First-principles data

Formula & Symmetry & System & Functional & Remark & Result \\
\hline
Bi5SbSe3Te3 & P3m1, No. 156 & Co atom occupying a Bi lattice site (site 1 of 5), Co doping level: 6.67% & HSEsol & doubtful: the step to a band edge, which was taken from another method's bands, may not hold here & theoretical energy gap between occupied and unoccupied states 0.054 eV \\
Zn3Sc & P6_3/mmc, No. 194 & (0001) face, thickness t = 4.3 Å & PBEsol & - & surface energy per unit area 1.33 J/m² \\
4H-CdI2 & P63mc & - & LDA & - & hole effective mass m_h* harmonically averaged over directions 0.917 m₀ \\
Pb5S2Se3 & C2/m & (110) surface, 4.1 Å film & r2SCAN+rVV10 & doubtful: it includes the strain energy of another functional's geometry & surface energy per unit area 0.54 J/m² \\
barium carbonate & Pnma, No. 62 & (001) face, thickness t = 17.7 Å & LDA & - & electron affinity 0.74 eV \\
Co2AgNaO4 & C2/m, No. 12 & (010) face, thickness t = 4.3 Å & r2SCAN & - & work function Φ 4.09 eV \\
CrSr3N3 & P6_3/m, No. 176 & - & SevenNet-0 (machine-learned potential) & - & formation energy from the elements -0.90 eV per atom \\
PdBa2O3 & Immm, No. 71 & (100) face, thickness t = 9.7 Å & r2SCAN & - & work function Φ 2.34 eV \\
B1 lead(II) selenide & - & neutral Se vacancy, 32-atom simulation cell & PBE & - & mean outward NN displacement Δr around the defect -0.064 Å; largest host-atom relaxation distance 0.064 Å \\
Co2CrSi & Fm-3m, No. 225 & (110) face, thickness t = 5.9 Å & optB88-vdW & - & net magnetization 0.57 μB per atom \\
LiAg2Cd & Fm-3m & (110) surface, 9.1 Å film & r2SCAN+D4 & doubtful: it includes the strain energy of another functional's geometry & surface energy per unit area 0.94 J/m² \\
LiAlO2 & P41212 & (001) surface, 4.7 Å film & HSE06@PBE & - & theoretical smallest direct gap 5.115 eV \\
Zr2HfCN2 & I4mm, No. 107 & (110) face, thickness t = 6.9 Å & SevenNet-l3i5 (machine-learned potential) & - & surface energy per unit area 1.42 J/m² \\
CuNi3 & I4/mmm, No. 139 & (100) face, thickness t = 7.1 Å & PBE & - & net magnetization 0.44 μB per atom \\
Al2GaCaAs & P3m1, No. 156 & (11-20) face, thickness t = 6.3 Å & LDA & - & work function Φ 4.17 eV \\
Hf2N2Se & P-3m1, No. 164 & (10-11) face, thickness t = 5.6 Å & PBEsol & - & work function Φ 3.37 eV \\